[PBE] ZrTaC2 in P4/mmm, no. 123: D(E) averaged from about 0.2 eV below to about 0.2 eV above EF = 0.281 states/eV per atom, Fermi velocity averaged over the Fermi surface = 7.541 10⁵ m/s, arithmetic mean of the Voigt and Reuss shear moduli = 205.7 GPa, E_VRH = 495.1 GPa, c11 = 531.2 GPa, c12 = 177.0 GPa
[PBEsol] Fe5PtNi4 in P4/mmm, no. 123, +5.4% shear, axes [100] and [001]: D(E) averaged from about 0.2 eV below to about 0.2 eV above EF = 0.660 states/eV per atom, spin polarization ratio near the Fermi energy = -44.57 %, largest atomic spin magnetic moment = 2.631 μB, strain energy per atom = 14.52 meV/atom, shearing stress (τ) = 7.481 GPa
[PBEsol] HfZrN2 in P4/mmm, no. 123, biaxial ε∥ = -2%, (001) plane: D(E) averaged from about 0.2 eV below to about 0.2 eV above EF = 0.297 states/eV per atom, Fermi velocity averaged over the Fermi surface = 10.28 10⁵ m/s, strain energy per atom = 21.24 meV/atom, avg. in-plane stress (+ = tension) = -15.14 GPa
[r2SCAN] WMo in Cmme, no. 67: D(E) averaged from about 0.2 eV below to about 0.2 eV above EF = 0.488 states/eV per atom, Fermi velocity averaged over the Fermi surface = 7.741 10⁵ m/s
[r2SCAN] ZrMoN2 in P-6m2, no. 187, biaxial ε∥ = +1%, (10-10) plane: D(E) averaged from about 0.2 eV below to about 0.2 eV above EF = 0.322 states/eV per atom, strain energy per atom = 3.158 meV/atom, avg. in-plane stress (+ = tension) = 4.970 GPa
[PBEsol] WC-type NbN, +1.2% shear, axes [1-100] and [11-20]: D(E) averaged from about 0.2 eV below to about 0.2 eV above EF = 0.123 states/eV per atom, strain energy per atom = 0.916 meV/atom, shearing stress (τ) = 2.287 GPa
[r2SCAN] PdNiGeSi in P4mm, no. 99, biaxial ε∥ = +1.6%, (100) plane: D(E) averaged from about 0.2 eV below to about 0.2 eV above EF = 0.282 states/eV per atom
[r2SCAN] Zr2TiSe6 in P-3m1, no. 164: D(E) averaged from about 0.2 eV below to about 0.2 eV above EF = 0.371 states/eV per atom